Formula & Space group & Case & Theory & Remark & Result \\
\hline
Ta$_{2}$N & P-3m1 & randomly distributed substitutional Si on Ta sites, 6.1 per 100 lattice sites, or 9% of the Ta sites & PBEsol & many defects may have changed form on relaxing; a cell changed shape, which a film might not allow & r.m.s. atomic displacement √⟨u²⟩ relative to the lattice sites 0.20 angstrom; largest principal strain against the perfect crystal at equal volume (in any cell, uncertain by up to 2 points) 3.5 % \\
Al$_{2}$Cu & I4/mcm & randomly distributed Cu vacancies, 2.9 per 100 lattice sites, or 9% of the Cu sites & PBEsol & - & r.m.s. atomic displacement √⟨u²⟩ relative to the lattice sites 0.05 angstrom; largest principal strain against the perfect crystal at equal volume (in any cell, uncertain by up to 2 points) 0.9 % \\
RhSi & Pnma & random distribution of interstitial oxygen, 3.0 per 100 lattice sites & PBEsol & many defects may have changed form on relaxing & r.m.s. atomic displacement √⟨u²⟩ relative to the lattice sites 0.18 angstrom; largest principal strain against the perfect crystal at equal volume (in any cell, uncertain by up to 2 points) 1.0 %; average number of Si neighbors per interstitial atom 2.9; average number of Rh neighbors per interstitial atom 1 \\
FeSi$_{2}$ & P4/mmm & randomly distributed substitutional Fe on Si sites, 6.2 per 100 lattice sites, or 9% of the Si sites, begun with parallel moments & PBEsol & - & r.m.s. atomic displacement √⟨u²⟩ relative to the lattice sites 0.10 angstrom; largest principal strain against the perfect crystal at equal volume (in any cell, uncertain by up to 2 points) 1.6 % \\
AlIr & Pm-3m & antisite mixing between the sublattices, long-range order parameter 0.75, where 1 is ordered and 0 random & PBEsol & a cell changed shape, which a film might not allow & r.m.s. atomic displacement √⟨u²⟩ relative to the lattice sites 0.24 angstrom; largest principal strain against the perfect crystal at equal volume (in any cell, uncertain by up to 2 points) 6.6 % \\
RuSi & Pm-3m & randomly placed Ru atoms on Si sites, 6.1 per 100 lattice sites, or 12% of the Si sites & PBEsol & - & r.m.s. atomic displacement √⟨u²⟩ relative to the lattice sites 0.18 angstrom; largest principal strain against the perfect crystal at equal volume (in any cell, uncertain by up to 2 points) 2.5 % \\
HfSi2 & Cmcm & randomly placed Si atoms on Hf sites, 5.9 per 100 lattice sites, or 18% of the Hf sites & PBEsol & many defects may have changed form on relaxing & r.m.s. atomic displacement √⟨u²⟩ relative to the lattice sites 0.24 angstrom; largest principal strain against the perfect crystal at equal volume (in any cell, uncertain by up to 2 points) 0.7 % \\
NiSi2 & Fm-3m & randomly placed Ge atoms on Si sites, 12.1 per 100 lattice sites, or 18% of the Si sites & PBEsol & - & r.m.s. atomic displacement √⟨u²⟩ relative to the lattice sites 0.05 angstrom; largest principal strain against the perfect crystal at equal volume (in any cell, uncertain by up to 2 points) 0.4 % \\
TaSi$_{2}$ & P6$_{2}$22 & randomly distributed substitutional Ta on Si sites, 3.2 per 100 lattice sites, or 5% of the Si sites & PBEsol & - & r.m.s. atomic displacement √⟨u²⟩ relative to the lattice sites 0.06 angstrom; largest principal strain against the perfect crystal at equal volume (in any cell, uncertain by up to 2 points) 0.8 % \\
IrSi & Pnma & randomly distributed substitutional Si on Ir sites, 12.0 per 100 lattice sites, or 24% of the Ir sites & PBEsol & part may come from the host's own distortion; a cell changed shape, which a film might not allow & r.m.s. atomic displacement √⟨u²⟩ relative to the lattice sites 0.30 angstrom; largest principal strain against the perfect crystal at equal volume (in any cell, uncertain by up to 2 points) 12.0 % \\
W & Im-3m & randomly placed interstitial C atoms, 6.0 per 100 lattice sites & PBEsol & - & r.m.s. atomic displacement √⟨u²⟩ relative to the lattice sites 0.15 angstrom; largest principal strain against the perfect crystal at equal volume (in any cell, uncertain by up to 2 points) 0.7 %; average number of W neighbors per interstitial atom 6 \\
Al3Ti & I4/mmm & antisite disorder, D022 structure, long-range order parameter 0.50, where 1 is ordered and 0 random & PBEsol & a cell changed shape, which a film might not allow & r.m.s. atomic displacement √⟨u²⟩ relative to the lattice sites 0.08 angstrom; largest principal strain against the perfect crystal at equal volume (in any cell, uncertain by up to 2 points) 5.5 % \\
TaAl$_{3}$ & I4/mmm & randomly distributed substitutional Al on Ta sites, D022 structure, 6.2 per 100 lattice sites, or 25% of the Ta sites & PBEsol & - & r.m.s. atomic displacement √⟨u²⟩ relative to the lattice sites 0.07 angstrom; largest principal strain against the perfect crystal at equal volume (in any cell, uncertain by up to 2 points) 1.9 % \\
TiC & Fm-3m & randomly distributed substitutional Cl on C sites, 2.9 per 100 lattice sites, or 6% of the C sites & PBEsol & - & r.m.s. atomic displacement √⟨u²⟩ relative to the lattice sites 0.09 angstrom; largest principal strain against the perfect crystal at equal volume (in any cell, uncertain by up to 2 points) 0.1 % \\
ZrAl$_{3}$ & I4/mmm & randomly distributed Al vacancies, D023 structure, 2.9 per 100 lattice sites, or 4% of the Al sites & PBEsol & - & r.m.s. atomic displacement √⟨u²⟩ relative to the lattice sites 0.04 angstrom; largest principal strain against the perfect crystal at equal volume (in any cell, uncertain by up to 2 points) 0.4 % \\
ScAl$_{3}$ & Pm-3m & random distribution of interstitial carbon, 5.8 per 100 lattice sites & PBEsol & - & r.m.s. atomic displacement √⟨u²⟩ relative to the lattice sites 0.07 angstrom; largest principal strain against the perfect crystal at equal volume (in any cell, uncertain by up to 2 points) 0.4 %; average number of Al neighbors per interstitial atom 4; average number of Sc neighbors per interstitial atom 2 \\
AlCo & Pm-3m & randomly distributed Co vacancies, 2.8 per 100 lattice sites, or 6% of the Co sites & PBEsol & - & r.m.s. atomic displacement √⟨u²⟩ relative to the lattice sites 0.04 angstrom; largest principal strain against the perfect crystal at equal volume (in any cell, uncertain by up to 2 points) 0.2 % \\
LuAl$_{3}$ & Pm-3m & antisite mixing between the sublattices, long-range order parameter 0.00, where 1 is ordered and 0 random & PBEsol & the lattice partly rebuilt itself on relaxing; a cell changed shape, which a film might not allow & r.m.s. atomic displacement √⟨u²⟩ relative to the lattice sites 1.2 angstrom; largest principal strain against the perfect crystal at equal volume (in any cell, uncertain by up to 2 points) 11.5 % \\
TaN & P-6m2 & randomly placed O atoms on N sites, 5.9 per 100 lattice sites, or 12% of the N sites & PBEsol & - & r.m.s. atomic displacement √⟨u²⟩ relative to the lattice sites 0.02 angstrom; largest principal strain against the perfect crystal at equal volume (in any cell, uncertain by up to 2 points) 0.3 % \\
OsSi & Pm-3m & randomly placed Os atoms on Si sites, 6.1 per 100 lattice sites, or 12% of the Si sites & PBEsol & - & r.m.s. atomic displacement √⟨u²⟩ relative to the lattice sites 0.20 angstrom; largest principal strain against the perfect crystal at equal volume (in any cell, uncertain by up to 2 points) 2.9 % \\
AlCu & C2/m & antisite mixing between the sublattices, long-range order parameter 0.90, where 1 is ordered and 0 random & PBEsol & - & r.m.s. atomic displacement √⟨u²⟩ relative to the lattice sites 0.08 angstrom; largest principal strain against the perfect crystal at equal volume (in any cell, uncertain by up to 2 points) 0.7 % \\
Ir & Fm-3m & random distribution of interstitial nitrogen, 5.8 per 100 lattice sites & PBEsol & - & r.m.s. atomic displacement √⟨u²⟩ relative to the lattice sites 0.13 angstrom; largest principal strain against the perfect crystal at equal volume (in any cell, uncertain by up to 2 points) 0.2 %; average number of Ir neighbors per interstitial atom 4 \\
AlRu & Pm-3m & randomly distributed substitutional Al on Ru sites, 11.8 per 100 lattice sites, or 24% of the Ru sites & PBEsol & - & r.m.s. atomic displacement √⟨u²⟩ relative to the lattice sites 0.16 angstrom; largest principal strain against the perfect crystal at equal volume (in any cell, uncertain by up to 2 points) 0.7 % \\
TiN & Fm-3m & randomly distributed substitutional O on N sites, 2.9 per 100 lattice sites, or 6% of the N sites & PBEsol & - & r.m.s. atomic displacement √⟨u²⟩ relative to the lattice sites 0.04 angstrom; largest principal strain against the perfect crystal at equal volume (in any cell, uncertain by up to 2 points) 0.2 % \\